DFT (r2SCAN) predicts that SrMgPt2Al2 (space group P-3m1, no. 164) has a Mg NQCC (absolute value) of 4.57 MHz, a highest Mg NQR frequency of 1.37 MHz, a V_zz(Al) of 2.36 ×10²¹ V/m², a η of the EFG at Al of 0.00, an Al NQCC (absolute value) of 8.35 MHz and a highest Al NQR frequency of 2.51 MHz.